DFT results

| Compound | Case | Method | Remark | Result |
|---|---|---|---|---|
| vapor-phase conversion of WOF$_{4}$ and SiH(CH$_{3}$)$_{3}$ into WH(O)F$_{3}$ and SiF(CH$_{3}$)$_{3}$ by exchange of ligands | - | ωB97M-V//ωB97X-D3(BJ) | not checked against measurements | enthalpy of activation at 298 K (singlet pathway, from separated reactants) 51.4 kJ mol⁻¹ |
| Al(CH3CH(CH2)CH3)2(acac) adsorbed on Al/Cu-terminated η2-CuAl(001) (axes b < c < a) | acac: acetylacetonate | optB88-vdW//rev-vdW-DF2 | the same calculation in rev-vdW-DF2 missed its lab check on binding energies | harmonic ΔG$_{ads}$ at 200 °C, 10 Pa -1.11 eV; harmonic ΔG$_{ads}$ at 300 °C, 10 Pa -0.76 eV; harmonic ΔG$_{ads}$ at 400 °C, 10 Pa -0.42 eV |